Compound  Symmetry  System  Theory  Result  experiment
cubic BaSnO3  -  temperature: 300, grain: 20  HSE  phonon thermal conductivity in the direction of highest conductivity at 300 K from HSE06 Boltzmann transport calculations 7.97 W/mK; isotropic average of κ_l at 300 K in the absence of isotopic disorder (HSE06 Boltzmann transport calculation) 8.05 W/mK; fractional four-phonon scattering rate Γ_4/Γ_tot of heat-carrying phonons at 300 K from the HSE06 Boltzmann transport equation (BTE) 13.8 %; phonon mean free path at 50% cumulative lattice thermal conductivity at 300 K (BTE, HSE06) 12.0 nm; κ_L along a at 300 K (HSE06, BTE) 7.97 W/mK; κ_ph,b (300 K, HSE06 BTE) 7.97 W/mK  thermal conductivity 9.7 W/(m K) (ceramic, 298 K, 95% dense, laser flash)
Cs2RbBi  P6_3/mmc  -  r²SCAN+rVV10  shear modulus μ 5 GPa; Young's modulus (Y) 13 GPa  -
chalcopyrite BeGeP2  -  -  HSE  calculated VBM–CBM gap 1.6 eV  -
WO2  P-6m2  -  r²SCAN+rVV10  E_f -2.1 eV atom⁻¹  WO2 (P21/c): formation enthalpy -563 kJ/mol (298 K)